Computed values

Task: estimate the r2SCAN ΔSCF on r2SCAN+rVV10 geometries result for a Si atom (in SiH2; bonded to 2 H, and to 3 Cu of the surface) of the adsorbed product of the step SiH3* → SiH2* + H* (earlier: SiH4 dissociates at its bond to H) on adsorbate-free Cu (111) facet (surface coverage 1.14 nm⁻²) (remark: its lab check passed, but had no case like this; the product may have lower forms).
Answer: core-level Si 2p3/2 binding energy (from the Fermi level, calibrated to one measured line) 99.16 eV

Q: What does HSE give for Cu on Al's site in InAlP2 (space group P-4m2) (remark: this method missed its lab check)?
A: The highest stable charge is 0.00 e and the lowest stable charge is -2 e.

Task: estimate the DD-PBE0 on HSE06 geometries result for Mn(i)–Ga(Si) in silicon-I (charge 0, spin 2, about Cs symmetry, nucleus: Si with 4 Si at 2.34 to 2.43 Å and 1 Mn at 2.45 Å, 2.45 Å from the atom with the most spin) (remark: the isotropic part lacks core polarization).
Answer: isotropic ²⁹Si hyperfine coupling a 13.0 MHz and axial ²⁹Si hyperfine coupling b (A∥ = a + 2b) 1.23 MHz

Task: estimate the GGA-PBEsol result for C at the Ru(0001)/O-terminated α-quartz SiO2(0001) coincidence interface (solute coverage 1 atom per 0.82 nm², 13:4 coincidence cell, 13.9° rotation, SiO2 strained -0.9% and -0.9%) (remark: the same calculation in r2SCAN missed its lab check; an idealized interface, with no sites tried inside the SiO2; the fracture surfaces are metastable; the bare oxygen-rich face may have a lower form).
Answer: Rice-Wang change in the work of separation per solute atom (negative if embrittling) (solute on the Ru fracture surface) -0.22 eV

Task: estimate the r²SCAN result for an O atom (neighbours Ga at 1.90 Å (which has 4 O), Ga at 1.91 Å (4 O), In at 2.31 Å (7 O), In at 2.63 Å (5 O); 2.82 Å from the defect) at an O vacancy holding two H (charge 0; as two H on metals; the missing O was bonded to 2 In and 2 Zn; nearest metals In at 2.0 Å, Zn at 2.0 Å, Zn at 2.2 Å, In at 2.7 Å and Ga at 3.3 Å) in a-InGaZnO4 model prepared by cooling at 3 K/ps (remark: such values missed their lab check; a learned potential made the glass; the sign means little, as η is near 1).
Answer: quadrupole coupling C_Q of ¹⁷O -3.39 MHz and field-gradient asymmetry η 1

Task: estimate the r2SCAN-D4 on a saddle from the learned potential OrbMol-v2 result for the gas-phase ligand exchange Nb(CH3O)5 + Zn(C2H5)2 → Nb(C2H5)(CH3O)4 + Zn(C2H5)(CH3O) (remark: not checked against measurements; DFT didn't confirm this saddle).
Answer: transition-state electronic energy relative to the separated reactants (singlet path) -48.2 kJ/mol

Q: What does HSE give for polar orthorhombic (Pca21) HfO2 with Ba on 6.25% of the cation sites and Ta on 12.5% of the cation sites (stress-free, one quasi-random Hf26Ta4Ba2O64 cell) (remark: not checked against measurements)?
A: The computed band gap (counting any defect levels) is 4.63 eV.

Task: estimate the GGA-PBEsol result for a (650)-oriented surface of iridium (Ir) (space group #225) (unreconstructed (110) vicinal) (remark: not checked against measurements).
Answer: surface energy 3.41 J/m2